Computed values

crystal; system; method; remark; energy of the relaxed anion relative to the anion at the neutral geometry [eV]
gaseous CrO2(NEtMe)2; name: bis(ethylmethylamido)dioxochromium; ωB97M-V//ωB97X-D3(BJ); -; -0.79
gaseous CoCp(PF3); name: (cyclopentadienyl)(trifluorophosphine)cobalt; ωB97M-V//ωB97X-D3(BJ); spin-contaminated; -0.60